Computed values

At the r2SCAN level, tetragonal magnesium nickel chromium sulfide MgNiCr₄S₈ (I-4m2, No. 119) shows an atomic volume of 17.9 Å³ per atom.